DFT results

## In₅Ga₂Sb₇ in I4̄m2, tetragonal
PET-OMAD-S (machine-learned potential) results
elastic modulus C44: 29.02 GPa
ν (Hill average): 0.288
empirically estimated Vickers hardness: 3.207 GPa
longitudinal acoustic velocity (polycrystalline average): 3.549 km/s
transverse acoustic velocity v_T in polycrystalline form: 1.937 km/s
Debye characteristic temperature from elastic data: 200.9 K